Simulation summary

compound  space group  system  method  remark  result
Pt  Fm-3m  free-standing 1.13 nm thick (111) film, 5 atomic layers, with 7.5 Cl atoms/nm² adsorbed in an ordered layer on the top face, 300 K, current along [1-21]  PBEsol + non-self-consistent spin-orbit coupling  not checked against measurements; the adsorbed atoms are so close that they probably repel and overlap  ballistic conductance per width (Fermi level shifted by -0.2 eV) 20.2 G₀/nm; ballistic conductance per width (Fermi level shifted by -0.1 eV) 20.9 G₀/nm; ballistic conductance per width (Fermi level shifted by +0.1 eV) 17.1 G₀/nm; ballistic conductance per width (Fermi level shifted by +0.2 eV) 16.0 G₀/nm
ferroelectric Pca2_1 Hf₀.₅Zr₀.₅O₂(001) film sandwiched between Ti-terminated TiN(111) electrodes under short-circuit conditions  -  8 cation planes thick, ordered alloy, rock-salt TiN strained to fit the film, abrupt single-domain model, polarization counted from cubic fluorite, with Pt in place of the metal of the electrode's first plane at its top interface, polarized away from the top interface, planes counted from the interface that the polarization points away from  r²SCAN+rVV10  not checked against measurements; an electrode reconstructed; the film became distorted at an interface  density of states at the Fermi level in cation plane 7 0.030 per eV per cation; density of states at the Fermi level in cation plane 8 0.30 per eV per cation
single Pt adatom on β-Si3N4(10-10) with 4.5 NH2 and 4.5 NH per nm²  -  before reaction with the surface  r²SCAN+rVV10  this method missed its lab check; an atom lies within the surface  binding energy against the free atom (positive if bound) 2.75 eV
molybdenum mononitride  #62  interstitial Cr (Crᵢ)  r²SCAN  not checked against measurements; the perfect host can distort, which makes this less sure  solution energy (against bulk Cr) 4.82 eV
tetragonal BaTiO3  P4mm  interstitial Mn  DD-RSH-CAM  the perfect host is probably unstable at 0 K; a lower state may be missing; this method missed its lab check on levels  emission width at 300 K (hole capture at charge +2) 0.80 eV
Langmuir–Hinshelwood step SiH₄* + Cl* → SiH₃* + HCl* on Cl-precovered (9.9 Cl per nm²), Si-terminated CoSi₂(111)  -  periodic surface cell of 1.12 square nanometres  r²SCAN+rVV10//rev-vdW-DF2  not checked against measurements; the surface itself rearranges; the layer rearranges into a lower form than its reference; an adsorbed state may be short-lived; the layer has a lower arrangement that the search missed; may include a further rebuilding of the surface  reaction energy (each species adsorbed separately) 0.97 eV
Pd₂Al₃  #164  interstitial O next to a missing Al atom (Oᵢ–v_Al), V_Al on the 1a site  PBEsol + defect scattering theory  not checked against measurements; only metastable, as the same atoms are lower as a pair  residual resistivity in the dilute limit (averaged over directions) 31.6 μΩ cm per at.%
gas-phase ligand-exchange reaction RuCl₄ + AlH(CH₃)₂ → RuHCl₃ + Al(CH₃)₂Cl  -  -  r²SCAN-D4//ωB97X-D3(BJ)  not checked against measurements; a ground state's spin is unsure  reaction enthalpy at 298 K -145.9 kJ/mol
Co  P63/mmc  P migration by the interstitial mechanism, ferromagnetic, in the fastest direction, within the (001) plane, under 1 bar of P2, as if the solution stayed dilute and no compound formed  r²SCAN + harmonic transition-state theory on rescaled RPBE geometries and vibrations  not checked against measurements; this functional tends to overestimate metals' moments  log10 of the permeability in atoms/(m s) (100 °C) -3.1; log10 of the permeability in atoms/(m s) (400 °C) 6.4; log10 of the permeability in atoms/(m s) (800 °C) 10.9
the reaction AlCl* → Al* + Cl* on Al/Ru-terminated RuAl(110)  -  -  RPBE//rev-vdW-DF2  -  activation barrier from the adsorbed reactant 0.93 eV; energy of the transition state relative to the gas-phase reactant -1.70 eV
trigonal yttrium oxyfluoride  -  Rh substitutional on Y (Rh_Y)  HSE  -  zero phonon line (hole capture at charge -2) 3.74 eV; relaxation energy (hole capture at charge -2) 1.25 eV; mean phonon energy (hole capture at charge -2) 60 meV; lower bound on the Huang Rhys factor (hole capture at charge -2) 20.9; classical barrier to nonradiative capture (hole capture at charge -2) 1.25 eV; emission peak if radiative (hole capture at charge -2) 2.50 eV
clean Ge(100)-p(2×2) with buckled dimers  -  Si atom (bonded to 3 Cl and Si, and to Ge of the surface) of intact adsorbed Si2Cl6, coverage = 0.78/nm2  PBEsol ΔSCF on r²SCAN+rVV10 geometries  not checked against measurements; at best metastable, as a reacted form is lower  core-level Si 2p3/2 binding-energy shift (relative to Si bonded to 3 Cl and Si in gaseous Si2Cl6) -2.74 eV
GaN (wurtzite), Ca content 12.5% and Ge content 12.5% of cation sites  -  zero stress, single Ga₃₆Ca₆Ge₆N₄₈ SQS, monodomain state  r²SCAN+rVV10  this method missed its lab check  piezoelectric constant d33 4.1 pm/V; piezoelectric constant d31 -1.9 pm/V; piezoelectric constant d15 -4.2 pm/V; piezoelectric constant d33,f of a clamped film (along c) 2.83 pm/V
MgO  Fm-3m  B on Mg's site next to a vacancy of Mg, charge -1, atom: O with 1 B at 1.46 Å and 4 Mg at 2.11 to 2.27 Å, 1.5 Å from the defect  r²SCAN  -  Bader charge of O (ground state) -1.67 e; change in the Bader charge of O (from the perfect crystal) 0.00 e
amorphous gallium zinc oxide with an atomic Ga:Zn ratio of 5:1  -  Ga atom (bonded to 4 O at 1.82 to 1.91 Å), defect-free, melt-quenched sample 4  LAK on r²SCAN geometries  such values missed their lab check; a learned potential made the glass  quadrupole coupling C_Q of ⁷¹Ga 15.8 MHz
reaction Ir(EtCp)(cod)* + H* → Ir(cod)* + EtCpH* on Ir(100)  -  EtCpH: 1-ethylcyclopentadiene, cod: 1,5-cyclooctadiene  RPBE//rev-vdW-DF2  this method puts whole depositions too far uphill  reaction energy (each species adsorbed separately) -2.63 eV
Ruddlesden-Popper Sr₅Ti₄O₁₃ with 1 Sr replaced by Pb per 2 formula units  -  σ = 0, P1, ideal-RP-cell axes, a ≤ b  GGA-PBEsol  not checked against measurements  lattice constant a 3.884 Å; lattice constant b 3.896 Å; lattice constant c 35.896 Å; volume per formula unit 271.65 Å³; mean bond angle at the anions that join octahedra 173.3 degrees; largest deviation of a cell angle from 90° 0.4 degrees
aqueous conversion of [Te(H2PO4)(OH)3] (seesaw, singlet, ligand bound by 1 phosphoryl O, protonated at phosphoryl O ×2) to [Te(H2PO4)(OH)3(H2O)2] (octahedral, singlet, ligand bound by 1 phosphoryl O, protonated at phosphoryl O ×2)  -  balanced by liquid water; ligand, in any protonation state: phosphate  r²SCAN-D4/SMD//B3LYP-D4 with no outer waters  not checked against measurements  standard Gibbs energy change at 25 °C 13.2 kJ/mol
amorphous In-Ga-Zn-O (In:Ga:Zn = 5:1:6)  -  O atom (bonded to 3 In; 3.02 Å from the defect) at an O vacancy (charge +2; the missing O was bonded to 1 In and 2 Zn; nearest metals In at 2.2 Å, Zn at 2.7 Å, Zn at 2.8 Å, Zn at 2.8 Å and Zn at 3.0 Å)  r²SCAN  such values missed their lab check; a learned potential made the glass; includes a lasting rearrangement of the glass  quadrupole coupling C_Q of ¹⁷O 5.32 MHz; field-gradient asymmetry η 0.54
homogeneous gas-phase protolytic reaction between SnCl₂ and H₂O₂ producing Sn(OOH)Cl and HCl  -  -  ωB97X-D3(BJ)  -  Sn-O distance (new bond in the first product) 2.06 Å; Sn-O Mayer bond order (new bond in the first product) 1.04; Hirshfeld charge on the Sn in the first product 0.49 e; H-Cl distance (new bond in the second product) 1.28 Å; H-Cl Mayer bond order (new bond in the second product) 0.99
amorphous In-Ga-Zn-O (In:Ga:Zn = 4:1:1)  -  In atom (neighbours O at 2.03, 2.09, 2.10, 2.20 and 2.27 Å; nearest metal Zn at 3.08 Å; 2.49 Å from the defect) at interstitial H (charge +1; as a hydroxyl; nearest metals In at 2.5 Å, In at 2.5 Å, In at 2.8 Å, In at 3.0 Å and In at 3.3 Å)  LAK on r²SCAN geometries  such values missed their lab check, which had only other elements; a learned potential made the glass  quadrupole coupling C_Q of ¹¹⁵In -204 MHz; field-gradient asymmetry η 0.57
reaction Mo((CH3)3CN)2Cl2* + Si* → Mo((CH3)3CN)2Cl* + SiCl* on Mo(110) precovered with 11.4 Si per nm²  -  periodic surface cell of 1.75 square nanometres  harmonic transition-state theory on rev-vdW-DF2  this method missed its lab check on clean surfaces' barriers; the surface itself rearranges; an adsorbed state may be short-lived; may be too fast, as any rise to the separated fragments isn't counted  log10 of the forward rate constant in s⁻¹ (200 °C, per site at unit coverages) 7.4; log10 of the forward rate constant in s⁻¹ (300 °C, per site at unit coverages) 8.3; log10 of the forward rate constant in s⁻¹ (400 °C, per site at unit coverages) 9.0
gaseous B(CF3)Cl2  -  name: dichloro(trifluoromethyl)borane  binary-encounter-Bethe (BEB) theory on G0W0 levels//ωB97X-D3(BJ)  not checked against measurements  total electron-impact ionization cross section at 15 eV 0.586 Å²; total electron-impact ionization cross section at 20 eV 2.77 Å²; total electron-impact ionization cross section at 30 eV 6.80 Å²; total electron-impact ionization cross section at 50 eV 10.8 Å²; total electron-impact ionization cross section at 70 eV 12.1 Å²; total electron-impact ionization cross section at 100 eV 12.4 Å²
P absorbed interstitially just under the Si-terminated (112) surface of WSi₂ (tetragonal)  -  1.2 phosphorus atoms per nm², in the most stable of the sites lying up to 2.15 Å under the surface  rev-vdW-DF2  a host atom moved far off its site; metastable, as a structure with a displaced host atom lies over 1 eV lower  height of P above the clean surface's top atoms -1.90 Å; distance from P to the nearest Si 2.20 Å; distance from P to the nearest W 2.27 Å; Bader charge of P -1.37 e
amorphous In-Ga-Zn-O (In:Ga:Zn = 1:3:6)  -  O atom (bonded to 4 Zn; 3.19 Å from the defect) at an O vacancy holding one H (charge +1; as H on metal; the missing O was bonded to 1 Ga and 3 Zn; nearest metals Zn at 1.7 Å, Zn at 2.1 Å, Ga at 2.7 Å, Zn at 2.7 Å and Ga at 3.5 Å)  LAK on r²SCAN geometries  such values missed their lab check; a learned potential made the glass  quadrupole coupling C_Q of ¹⁷O 1.53 MHz
the reaction Si2H6* → SiH3SiH2* + H* on Si-terminated IrSi(011) (axes b < a < c) precovered with 4.4 PF3 per nm²  -  1.57 nm² cell  RPBE//rev-vdW-DF2  the saddle has no imaginary mode on a rigid slab; any barrier to entering the layer is left out; the top lies below the separated reactants or products  energy of the transition state relative to the gas-phase reactant 0.94 eV
tungsten mononitride  #221  single additional Pt atom, having replaced one W by kick-out, that W pushed off its site  r²SCAN  -  Bader charge of Pt 0.39 e; magnetic moment of Pt 0 μB; relaxation volume 8.6 Å³; shortest Pt-N distance 2.05 Å
GaN(0001), with three Cl for every four top Ga atoms  -  reaction Ga(CH3)* + Cl* + CH4(g) → Ga(CH3)2* + HCl(g) at a top Ga atom (originally bonded to 3 N and 2 Cl), 1.05 nm² cell  RPBE//r²SCAN+rVV10  not checked against measurements; a state may be metastable; the polar slab has an unscreened field  reaction energy of the ligand's uptake 3.13 eV
Ge adatom on free-standing monolayer 2H-MoSe₂  -  -  HSE  not checked against measurements  formation energy when neutral (from diamond-structure Ge) 2.86 eV
amorphous In-Zn oxide (In:Zn = 1:2)  -  O atom (bonded to 2 In and 2 Zn; 2.72 Å from the defect) at interstitial H (charge -1; as H on metal; nearest metals In at 1.9 Å, Zn at 2.0 Å, In at 2.2 Å, In at 3.2 Å and In at 3.2 Å)  LAK on r²SCAN geometries  such values missed their lab check; a learned potential made the glass; usually not the lowest form at this charge  quadrupole coupling C_Q of ¹⁷O 2.62 MHz
hydroxylated m-HfO₂(-111) (2.3 terminal OH and 2.3 μ-OH per nm²)  -  band of the Hf-O stretch of OH bonded to two Hf (one mode per cell) at the reacting site after the step O-MoF5* + H2O → O-MoF4(OH)* + HF (earlier: MoF6 binds at O-H and loses F as HF), slab model with a cell area of 1.3 nm²  rev-vdW-DF2  not checked against measurements; other bonds also changed, which the equation doesn't show; the product may have lower forms; less sure, as it couples to atoms that were held  infrared intensity (per cell, field normal to the surface) 0.2 km/mol
sinoite (disilicon dinitride oxide)  -  oxygen–silicon divacancy (v_O–v_Si), most favourable atomic arrangement for each defect charge  HSE  the supercell may bias an open shell's anisotropy; not checked against measurements  slope of the formation energy with tensile biaxial strain in the (001) plane (charge -1, Fermi level at the valence band top) -123 meV/%; slope of the formation energy with tensile strain under uniaxial stress along [100] (charge -1, Fermi level at the valence band top) -2 meV/%